Calculated properties

With rev-vdW-DF2, we obtain for a 4-layer stack of WS2 in AbA BaB AbA BaB stacking (sites lettered from the bottom, anions in capitals) (remark: not checked against measurements) a fixed lattice constant (a = a_monolayer) of 3.170 Å, an interlayer binding energy per interface of 22.83 meV/Å^2, an out-of-plane potential difference (top minus bottom, in vacuum) of 0.0 mV and an OOP 2D polarization (positive when pointing up) of 0.000 pC/m. With rev-vdW-DF2, we obtain for a 5-layer stack of MoS2 in AbA CaC AcA CaC AcA stacking (site letters run upward through the stack, cations lowercase and anions uppercase) (remark: not checked against measurements) a fixed lattice constant (a = a_monolayer) of 3.163 Å, an interlayer binding energy per interface of 22.74 meV/Å^2, an out-of-plane potential difference (top minus bottom, in vacuum) of 63.0 mV and an OOP 2D polarization (positive when pointing up) of 0.558 pC/m. With rev-vdW-DF2, we obtain for a 5-layer stack of BN in Ab Bc Ca Ac Cb stacking (sites lettered from the bottom, anions in capitals) (remark: not checked against measurements) a fixed lattice constant (a = a_monolayer) of 2.509 Å, an interlayer binding energy per interface of 21.26 meV/Å^2, an out-of-plane potential difference (top minus bottom, in vacuum) of 417.8 mV and an OOP 2D polarization (positive when pointing up) of 3.699 pC/m.